DFT results

When AlCdGa₃MgO₈ [R3m, no. 160] is calculated with GGA-PBEsol, the D_calc is 5.516 g cm⁻³, the average nearest-neighbor distance ⟨dNN⟩ is 1.971 Å, the a-axis length is 6.000 Å, the cell length c is 14.51 Å, the mean separation ⟨d⟩ between gallium and its 6 closest neighbors is 2.008 Å and the mean separation ⟨d⟩ between aluminum and its 6 closest neighbors is 1.943 Å.

When In4AsPSb2 [Pm] is calculated with GGA-PBEsol, the D_calc is 5.486 g cm⁻³, the average nearest-neighbor distance ⟨dNN⟩ is 2.645 Å, the mean separation ⟨d⟩ between arsenic and its 4 closest neighbors is 2.681 Å and the mean separation ⟨d⟩ between phosphorus and its 4 closest neighbors is 2.607 Å.

When MgZn [Amm2] is calculated with GGA-PBEsol, the D_calc is 4.125 g cm⁻³, the average nearest-neighbor distance ⟨dNN⟩ is 2.682 Å, the a-axis length is 4.299 Å, the b-axis lattice constant is 8.456 Å, the cell length c is 5.959 Å and the mean separation ⟨d⟩ between zinc and its 12 closest neighbors is 2.935 Å.

We ran PBE+D3(BJ) on ReMo3S3Se2Te3 [Cm] and found that its D_calc is 7.609 g cm⁻³, its average nearest-neighbor distance ⟨dNN⟩ is 2.497 Å, its a-axis length is 26.54 Å, its b-axis lattice constant is 3.268 Å, its cell length c is 5.654 Å and its lattice angle β of the conventional cell is 98.62 deg.

We ran GGA-PBEsol on WTeMo2O12 [Cm] and found that its D_calc is 5.225 g cm⁻³, its average nearest-neighbor distance ⟨dNN⟩ is 1.818 Å, its a-axis length is 10.69 Å, its b-axis lattice constant is 10.69 Å, its cell length c is 3.866 Å and its lattice angle β of the conventional cell is 90.04 deg.

We ran GGA-PBEsol on YIn2Ga3N6 [P31m] and found that its D_calc is 6.164 g cm⁻³, its average nearest-neighbor distance ⟨dNN⟩ is 2.000 Å, its a-axis length is 5.861 Å, its cell length c is 5.539 Å, its mean separation ⟨d⟩ between indium and its 4 closest neighbors is 2.114 Å and its mean separation ⟨d⟩ between yttrium and its 4 closest neighbors is 2.207 Å.

When BrCl₈Cs₃Mg₃ [Cm, no. 8] is calculated with r2SCAN meta-GGA, the D_calc is 3.305 g cm⁻³, the average nearest-neighbor distance ⟨dNN⟩ is 2.735 Å, the a-axis length is 12.67 Å, the b-axis lattice constant is 7.303 Å, the cell length c is 9.997 Å and the lattice angle β of the conventional cell is 114.9 deg.

When ordered Sn₀.₇₅Ge₀.₂₅O₂ [I4̄2m, no. 121] is calculated with GGA-PBEsol, the D_calc is 7.110 g cm⁻³, the average nearest-neighbor distance ⟨dNN⟩ is 1.941 Å, the a-axis length is 4.950 Å, the cell length c is 10.61 Å and the mean separation ⟨d⟩ between tin and its 4 closest neighbors is 2.066 Å.

We ran r2SCAN meta-GGA on ordered Si₀.₁₂₅Ge₀.₈₇₅ [Cm, no. 8] and found that its D_calc is 4.969 g cm⁻³, its average nearest-neighbor distance ⟨dNN⟩ is 2.427 Å, its a-axis length is 14.82 Å, its b-axis lattice constant is 3.971 Å, its cell length c is 6.878 Å and its lattice angle β of the conventional cell is 117.6 deg.

When H4MnO2Br2 [C2/m] is calculated with GGA-PBE, the D_calc is 2.854 g cm⁻³, the average nearest-neighbor distance ⟨dNN⟩ is 1.424 Å, the a-axis length is 8.541 Å, the b-axis lattice constant is 8.991 Å, the cell length c is 3.945 Å and the lattice angle β of the conventional cell is 105.6 deg. In the lab, it shows a density of 3.102 g/cm³ (CoCl2·2H2O type, monoclinic, 298 K, X-ray density).

When NbO₄Sc [I4₁/a, no. 88] is calculated with r2SCAN meta-GGA, the D_calc is 5.091 g cm⁻³, the average nearest-neighbor distance ⟨dNN⟩ is 1.932 Å, the a-axis length is 5.006 Å, the cell length c is 10.51 Å and the mean separation ⟨d⟩ between niobium and its 4 closest neighbors is 1.885 Å.

We ran r2SCAN meta-GGA on CuAu-ordered In₀.₅Ga₀.₅Sb [P4̄m2, no. 115] and found that its D_calc is 5.552 g cm⁻³, its average nearest-neighbor distance ⟨dNN⟩ is 2.719 Å, its mean separation ⟨d⟩ between indium and its 4 closest neighbors is 2.815 Å and its mean separation ⟨d⟩ between gallium and its 4 closest neighbors is 2.688 Å.